DFT results

When Tm₆SeO₁₂ [#148] is calculated with hybrid DFT (HSE06) (remark: 4f moments left out), the net magnetic moment μ is 0.00 Bohr magnetons per atom.